First-principles data

Task: estimate the r2SCAN ΔSCF on HSE06 geometries result for an O atom (bonded to 4 Hf at 2.17 to 2.27 Å; 2.0 Å into the amorphous HfO2 from the interface) in a stack of a-HfO₂/a-SiO₂ stack (remark: atoms' shifts narrowly missed their lab check; one small model of the interface).
Answer: O 1s CLS vs. mean BE inside a-HfO₂ 0.64 eV

Task: estimate the HSE06 ΔSCF result for an O atom (bonded to 2 Si at 1.60 to 1.69 Å with an angle of 140°; 3.3 Å from the defect's centre; 0.7 Å into the amorphous SiO2 from the Si/SiO2 interface at the channel's upper face) at a Si dangling bond (backed by three Si, a centre of the Pb family) (charge -1; 0.4 Å into the Si from the Si/SiO2 interface at the channel's upper face) in a stack of HfO2/SiO2 on Si(110) (remark: atoms' shifts narrowly missed their lab check; one small model of the interface).
Answer: ΔBE (O 1s, same atom, with defect minus without) -0.48 eV

Q: What does r2SCAN ΔSCF give for the O atom (of those within 4 Å) whose 1s level changes most at an O vacancy holding one H (charge +1) in amorphous InGaZnO4 (remark: not checked against measurements; a learned potential made the glass; without the cell's charged background, about 0.2 eV higher per unit of positive charge; some sites aren't minima in HSE06; some sites include a lasting rearrangement of the glass)?
A: The mean O 1s binding-energy shift of the 3 sites coordinated by 2 In and 2 Zn, referenced to the mean for O in the defect-free film is -0.03 eV, the mean O 1s binding-energy shift of the 4 sites coordinated by 3 In and 1 Zn, referenced to the mean for O in the defect-free film is -0.06 eV, the mean O 1s binding-energy shift of the 5 sites coordinated by 1 In and 2 Ga, referenced to the mean for O in the defect-free film is 0.46 eV, the average O 1s chemical shift for oxygen bonded to 1 In, 2 Ga and 1 Zn (3 sites, relative to the mean oxygen binding energy in the defect-free film) is 0.78 eV, the average O 1s chemical shift for oxygen bonded to 1 In, 1 Ga and 1 Zn (4 sites, relative to the mean oxygen binding energy in the defect-free film) is 0.07 eV and the average O 1s chemical shift for oxygen bonded to 1 In, 1 Ga and 2 Zn (4 sites, relative to the mean oxygen binding energy in the defect-free film) is 0.49 eV.

Q: What does PBEsol ΔSCF on r2SCAN geometries give for an O-site vacancy (V(O)) in zircon-type ZrSiO₄ (charge 0, atom: O with 1 Si at 1.65 Å and 2 Zr at 2.14 to 2.24 Å, 2.4 Å from the defect) (remark: such values missed their lab check)?
A: The change in oxygen 1s binding energy from its perfect-crystal value is 0.19 eV.

Task: estimate the HSE06 ΔSCF on r2SCAN geometries result for an O atom (of a hydroxyl; neighbours Ga at 1.92 Å (which has 5 O), Ga at 2.02 Å (4 O); H at 0.969 Å; 0.97 Å from the defect) at interstitial H (charge -1; as a hydroxyl; nearest metals Ga at 2.4 Å, Ga at 2.5 Å, Ga at 2.9 Å, In at 3.1 Å and Ga at 3.3 Å) in amorphous In-Ga-Zn oxide (In:Ga:Zn = 1:4:1) (remark: a learned potential made the glass; metals trap two of the electrons, and in HSE06 such forms are almost never as stable as charge +1; without the cell's charged background, about 0.2 eV higher per unit of positive charge).
Answer: O 1s core-level binding energy shift relative to the O average in the defect-free film 0.49 eV

Q: What does r2SCAN ΔSCF give for a B–H defect pair (B(Mg)–Hᵢ) in rock-salt magnesium oxide (charge +2, atom: O with 1 H at 0.98 Å and 5 Mg at 2.14 to 2.19 Å, 1.0 Å from the defect) (remark: such values missed their lab check)?
A: The change in oxygen 1s binding energy from its perfect-crystal value is 3.20 eV, the O 1s initial-state CLS vs. defect-free bulk is 2.74 eV and the final-state relaxation contribution to the O 1s BE shift from the perfect-lattice value is 0.46 eV.

Task: estimate the PBEsol ΔSCF on r2SCAN geometries result for an oxygen–silicon divacancy (V(O)–V(Si)) in low quartz (silica) (charge 0, atom: O with 2 Si at 1.59 Å, 2.5 Å from the defect) (remark: such values missed their lab check; the pair came apart as it relaxed).
Answer: change in oxygen 1s binding energy from its perfect-crystal value -0.20 eV

Task: estimate the LAK ΔSCF on r2SCAN geometries result for an O atom (bonded to 1 Si at 1.66 Å and 2 Hf at 2.09 to 2.17 Å; bonded to the added Si; 3.9 Å into the amorphous HfO2 from the electrode's outer plane) at Si on Hf's site (3.1 Å into the amorphous HfO2 from the electrode's outer plane) in a stack of a-HfO₂ between two TiN(001) contacts (5.2 extra O/nm²) (remark: atoms' shifts narrowly missed their lab check; one small model of the interface; the stack has a lower, rebuilt form).
Answer: ΔBE (O 1s, same atom, with defect minus without) 0.80 eV